## O-segregated Σ5(210) boundary in Cu (interstitial position 1)
DFT-r2SCAN results
segregation energy per defect: -1.05 eV
excess volume: 0.703 Å

## Ru (10-13) GB + O interstitial (site #1)
PET-MAD (a learned potential) results
segregation energy per defect: -0.76 eV
boundary energy: 0.0700 J/m²
excess volume: 0.285 Å

## Mo Σ17(410) GB with S substituted for Mo at the loose site
DFT-r2SCAN results
segregation energy per defect: -2.27 eV
excess volume: 0.661 Å

## (10-11) ruthenium grain boundary decorated with carbon in interstice 2 and nitrogen in interstice 3
LDA (VASP, on a learned potential's structure, mesh ang: 32) results
segregation energy per defect: -0.66 eV
boundary energy: -0.98 J/m²